Within PET-MAD-S 1.6 (machine-learned potential), SrCu2CdSb2 in P-3m1 is found to have a min. optical phonon freq. at Γ (imag. as negative) of 45.79 cm⁻¹.

Within DFT (PBEsol), ordered Rb2Zr0.5Ti0.5P2 in I222 is found to have a bulk modulus of 24 GPa.

InAlB2P4 in I-42m was studied in r2SCAN meta-GGA, where its formation energy from the elements equals -0.2 eV/atom.

Within PET-OMat-S (machine-learned potential), TiMnRh2 in Pmmm is found to have an atomic volume of 14 Å³ per atom.

Within r2SCAN meta-GGA, Ca2WSeO8 in P2/c (ε_[100] = +1.5%, uniaxial) is found to have an atomic volume of 13 Å³ per atom.

Cu3Ge in I4/mmm was studied in r2SCAN meta-GGA, where its calculated E_gap equals 0.0 eV.

CoGe in P63/mmc (started as wurtzite) was studied in MS-PBEl, where its density of states N(E) averaged over approximately EF ± 0.2 eV equals 0.882 states/eV per atom and its avg. Fermi velocity vF equals 3.403 10⁵ m/s.

TaAu5 in P4/mmm (-0.75% uniaxial strain along [100]) was studied in DFT (PBEsol), where its density of states N(E) averaged over approximately EF ± 0.2 eV equals 0.459 states/eV per atom, its total energy per atom referenced to zero strain equals 0.349 meV atom⁻¹ and its σ_uniaxial (tensile > 0) equals -0.698 GPa.

Within mBEEF, ScCd2Zn in Fm-3m is found to have a formation energy from the elements of -0.2 eV/atom.

Within HSE06 hybrid DFT, Ti3TaC3 in Cmcm is found to have an atomic volume of 11 Å³ per atom.

Within PET-OMat-S (machine-learned potential), AgPtAu6 in I4/mmm (biaxially strained by +1.5% in the (110) plane) is found to have a total energy per atom referenced to zero strain of 1.390 meV atom⁻¹ and a ⟨σ∥⟩ (tension positive) of 0.940 GPa.

Within DFT (PBEsol), Cd2SnSTeSe in Cmcm is found to have a density of states N(E) averaged over approximately EF ± 0.4 eV of 0.222 states/eV per atom.

Within mBEEF, Ni2TaAl in P4/mmm is found to have an atomic volume of 13 Å³ per atom.

Within DFT (PBEsol), Cu4GeTe5 in R-3m is found to have a bulk modulus of 80 GPa.

Within SevenNet-l3i5 (machine-learned potential), CsOsF6 in R-3m (ε_[1-100] = +1%, uniaxial) is found to have a total energy per atom referenced to zero strain of 0.154 meV atom⁻¹ and a σ_uniaxial (tensile > 0) of 0.248 GPa.

Within MACE-MPA-0 (machine-learned potential), Co2Al3 in P-3m1 (biaxially strained by +1% in the (11-20) plane) is found to have an atomic volume of 14 Å³ per atom.

Within SG4, NdRh6Ge4 in P-6m2 (under an applied pressure of 16 GPa) is found to have a density of states N(E) averaged over approximately EF ± 0.4 eV of 0.376 states/eV per atom.

ScNi4Zn in F-43m was studied in OFR2, where its formation energy from the elements equals -0.4 eV/atom.

Within HSE06 hybrid DFT, CsLaCdS3 in Cmcm is found to have an atomic volume of 32 Å³ per atom.

SrPbGe2O6 in Fm-3m was studied in M06-2X, where its calculated minimum direct band gap equals 6.287 eV.

Sc4SbS2 in Cmcm was studied in r2SCAN meta-GGA, where its unit-cell edge length a equals 3.812 Å, its b-axis length equals 12.13 Å, its cell parameter along the c axis equals 12.37 Å, its ρ equals 4.249 g/cm3, its mean nearest-neighbour distance equals 2.564 Å and its shortest bond length from Sb to its first coordination sphere equals 2.882 Å.

SmCuGe in P4/nmm was studied in r2SCAN meta-GGA (remark: not the ground state), where its density of states N(E) averaged over approximately EF ± 0.2 eV equals 1.684 states/eV per atom, its degree of spin polarisation around EF equals 75.58 % and its largest atomic spin magnetic moment equals 5.313 μB.

Within r²SCAN+rVV10, CrSb2Se6 in R3 is found to have a magnetic moment per atom of 0.2 μ_B/atom.

Ni2Pd8Ga in C2/m (spins alternating (110) planes) was studied in DFT (PBEsol), where its atomic volume equals 14 Å³ per atom.